DFT results

compound; symmetry; theory; result; lab value
ScGaTeO₆; P321; r2SCAN+rVV10; "density 5.67 g/cm³; energy above competing phases 2 meV/atom; cohesive energy 5.24 eV/atom"; -
famatinite-type InGa₃N₄; -; r2SCAN; "density 6.38 g/cm³; energy above competing phases 37 meV/atom; cohesive energy 4.21 eV/atom"; -
Li2Hf6Os5Cu2Sb6; C2; r2SCAN; "density 12.50 g/cm³; energy above competing phases 103 meV/atom; cohesive energy 5.43 eV/atom"; -
gallium arsenate; Pna2₁; r2SCAN; "density 3.40 g/cm³; energy above competing phases 27 meV/atom; cohesive energy 4.47 eV/atom"; GaAsO4 (hexagonal, P3121): density 4.2 g/cm³ (calculated from X-ray cell)
BaPd2Bi2; P21/m; r2SCAN+rVV10; "density 9.80 g/cm³; energy above competing phases -56 meV/atom; cohesive energy 3.95 eV/atom; states at Fermi level 0.49 per eV per atom"; -
LaGaSb₂; C222₁; r2SCAN+rVV10; "density 6.82 g/cm³; energy above competing phases 35 meV/atom; cohesive energy 4.04 eV/atom; states at Fermi level 0.22 per eV per atom"; -
carbon dioxide; Cmce; r2SCAN+rVV10; "density 1.81 g/cm³; energy above competing phases 9 meV/atom; cohesive energy 5.84 eV/atom"; CO2 (dry ice, Pa-3): density 1560 kg/m³, or 1.56 g/cm³
Ti₄TaN₄; I4/m; r2SCAN; "density 7.44 g/cm³; energy above competing phases 40 meV/atom; cohesive energy 6.79 eV/atom; states at Fermi level 0.40 per eV per atom"; -
Sr₂Ir₅Ga₂; R-3m; r2SCAN; "density 13.01 g/cm³; energy above competing phases 6 meV/atom; cohesive energy 5.48 eV/atom; states at Fermi level 0.49 per eV per atom"; -
barium hexafluorostannate; R-3; r2SCAN; "density 5.26 g/cm³; energy above competing phases -105 meV/atom; cohesive energy 4.69 eV/atom"; -
CrO(PO₄); P4/n; SCAN; density 3.44 g/cm³; -
Gd₂Fe₂I; P6₃/mmc; r2SCAN; "density 7.46 g/cm³; energy above competing phases 13 meV/atom; cohesive energy 4.17 eV/atom; states at Fermi level 0.67 per eV per atom"; -